Calculated properties

Crystal, Symmetry, Case, Functional, Remark, Result
beta-Ga₂O₃, -, "Cr-on-Ga substitution, charge +2, spin 1/2, on the Ga site with 4 O at a mean 1.84 Å, about Cs symmetry, nucleus: Ga with 6 O at 1.91 to 2.13 Å, 3.44 Å from the atom with the most spin, mean of 2 alike", DD-PBE0 on HSE06 geometries, -, quadrupole coupling eQVzz/h of ⁶⁹Ga 19.1 MHz; net spin on the atom (in its Voronoi cell) 0.004 electrons
the aqueous cleavage of the Si-O bond of Si(OSiH3)2(OH)-OSiH3 (a cluster model of SiO2) by H3PO4, -, "3 further explicit waters, etchant at 1 mol/L, a second alternative to the lowest path found, associative path", ωB97M-V/SMD//B3LYP-D4, this method missed its lab check, Gibbs energy barrier at 25 °C (largest rise from the reactants or any minimum reached first) 92.5 kJ/mol
the reaction ring-C6* → chain-C6* on Si-terminated NbSi2(10-12), -, "chain-C6: a chain of bare carbon atoms, ring-C6: a ring of bare carbon atoms", RPBE//rev-vdW-DF2, the surface itself rearranges, activation barrier from the adsorbed reactant 0.47 eV
GaInZnO₄, #160, "vanadium-on-In substitution, ordered approximant, 1e20 defects/cc, each with charge +2, excl. free-carrier scattering, directional avg.", HSE06 (partly with r²SCAN force constants) + T-matrix and Boltzmann transport, "the same calculation in r2SCAN missed its lab check on dopants that give free carriers; the defect's scattering is probably a little low; the change in the bonds probably reaches beyond the atoms calculated; the real, disordered material conducts heat much less well", lattice thermal conductivity at 200 K 28.5 W/(m K); lattice thermal conductivity at 400 K 13.8 W/(m K); lattice thermal conductivity at 600 K 9.29 W/(m K)
the reaction AlH3(N(CH3)3)* → AlH2(N(CH3)3)* + H* on Al/Sc-terminated Al3Sc(111) precovered with 6.9 Cl per nm², -, 1.16 nm² cell, optB88-vdW//rev-vdW-DF2, the same calculation in rev-vdW-DF2 missed its lab check on clean surfaces' barriers, energy of the transition state relative to the gas-phase reactant -1.00 eV
interstitial N at the coincidence interface of Pnma NiSi(010) with Ta-terminated WC-type TaN(0001), -, "one solute atom per 1.42 nm², with TaN strained 3.5% and -3% to fit a 5:19 surface-cell match at 7.4° rotation", r2SCAN, "not checked against measurements; an idealized interface, with no sites tried inside the TaN", segregation energy from an interstitial site in bulk NiSi (negative if bound) (most stable site) -2.75 eV
diamond cubic Si, #227, Ag substitutional, r2SCAN, "may be far off, from a poor partition", Bader charge of the Ag atom (defect charge +1) -0.44 e; Bader charge of the Ag atom (defect charge 0) -0.53 e
cubic Y₂O₃, -, Ag in an interstitial position, DD-RSH-CAM, a lower state may be missing; the guest may have taken a host atom's site; the carriers may be the host's own; a further charge may be stable; this method missed its lab check, lowest stable charge -1 e